Task: estimate the r2SCAN+rVV10 with HSE06 band edges + a hydrogenic model with r2SCAN's band mass result for Ta in an interstitial position in galena (PbS) (Fm-3m, #225) (remark: a lower state may be missing; spin-orbit coupling matters here, and is left out; less sure for a partly filled d or f shell; this method missed its lab check).
Answer: (+4/+3) transition level above the valence band 0.79 eV, (+4/+3) transition level below the conduction band 0.02 eV, (+3/+2) triple donor level above the valence band 0.80 eV, (+3/+2) triple donor level below the conduction band 0.01 eV, (+2/+1) double donor level above the valence band 0.80 eV and (+2/+1) double donor level below the conduction band 0.00 eV

Task: estimate the r2SCAN+rVV10+SOC result for Mo_N (inner site) in free-standing monolayer MoSi2N4 (remark: such values missed their lab check).
Answer: (-1/-2) double acceptor level above the valence band 2.58 eV, (-1/-2) double acceptor level below the conduction band -0.68 eV and vacuum-aligned ε(-1/-2) -2.89 eV

Task: estimate the r2SCAN+rVV10+SOC result for an adsorbed Ge adatom on a free-standing single puckered layer of GeSe (remark: such values missed their lab check).
Answer: (+2/+1) double donor level above the valence band -0.19 eV, (+2/+1) double donor level below the conduction band 1.76 eV and vacuum-aligned ε(+2/+1) -5.16 eV

Q: What does HSE06 hybrid DFT give for B in an interstitial position in alpha-quartz SiO2 (energetically preferred configuration in each charge state) (remark: not checked against measurements)?
A: The (+1/-1) transition level above the valence band is 4.74 eV, the ∂(ε(+1/-1) − E_VBM)/∂P is 17 meV/GPa and the pressure coefficient of E_C − ε(+1/-1) is 88 meV/GPa.

Task: estimate the HSE06 hybrid DFT result for substitutional Cu on the Si site in 4H-SiC (Wyckoff 2b site, 4-fold coordinated by C, mean neighbour distance 1.89 Å) (remark: less sure for a partly filled d or f shell; the host's gap may be too narrow; this method missed its lab check).
Answer: (+1/0) donor level above the valence band 0.13 eV, (+1/0) donor level below the conduction band 3.01 eV, (0/-1) acceptor level above the valence band 1.28 eV, (0/-1) acceptor level below the conduction band 1.86 eV, (-1/-2) double acceptor level above the valence band 1.86 eV and (-1/-2) double acceptor level below the conduction band 1.28 eV

Task: estimate the HSE06 hybrid DFT result for substitutional Sb on the Si site in β-Si3N4 (overall spin moment 0 μB when the defect charge is +1, 1 μB when it is 0) (remark: one charge is never the lowest (negative U)).
Answer: (+1/0) donor level above the valence band 3.41 eV and (+1/0) donor level below the conduction band 2.36 eV

Task: estimate the HISS result for N on O's site in monoclinic HfO2 (P21/c) (on the O site with 3 Hf neighbours at a mean 2.08 Å, net spin 1 μB at charge +2 and 0 μB at charge +1, in a metastable form at charge +2) (remark: one charge is never the lowest (negative U); this method missed its lab check).
Answer: (+2/+1) double donor level above the valence band 2.15 eV and (+2/+1) double donor level below the conduction band 4.43 eV

Task: estimate the r2SCAN with HSE06 band edges result for Na in an interstitial position in zircon (ZrSiO4) (remark: a lower state may be missing; the host's gap may be too narrow; the carriers probably lie mostly on the host's atoms).
Answer: (+1/0) donor level above the valence band 5.61 eV and (+1/0) donor level below the conduction band 0.83 eV

Q: What does DD-r2SCAN give for the Zr vacancy in HfZrO4 (Pc, #7) (overall spin moment 1 μB when the defect charge is -1, 0 μB when it is -2)?
A: The (-1/-2) double acceptor level above the valence band is 2.19 eV and the (-1/-2) double acceptor level below the conduction band is 4.14 eV.

Task: estimate the DD-r2SCAN result for C on O's site in beta-Ga2O3 (C2/m) (on the O site with 3 Ga neighbours at a mean 1.91 Å, net spin 0 μB at charge +4 and 1 μB at charge +3, in a metastable form at charge +4) (remark: it has rearranged away from the named sites; one charge is never the lowest (negative U); an unsure charge correction).
Answer: (+4/+3) transition level above the valence band 2.86 eV and (+4/+3) transition level below the conduction band 2.68 eV

Q: What does r2SCAN with HSE06 band edges give for Fe in an interstitial position in cubic In2O3 (remark: a lower state may be missing; less sure for a partly filled d or f shell; a charge may not be stable; an unsure finite-size correction; the carriers may be the host's own; the host's gap may be too narrow)?
A: The (+4/+3) transition level above the valence band is 0.29 eV and the (+4/+3) transition level below the conduction band is 2.31 eV.

Task: estimate the r2SCAN+rVV10 result for Al_W in free-standing monolayer 2H-WS2 (remark: such values missed their lab check).
Answer: (-1/-2) double acceptor level above the valence band 2.06 eV, (-1/-2) double acceptor level below the conduction band -0.09 eV and vacuum-aligned ε(-1/-2) -3.89 eV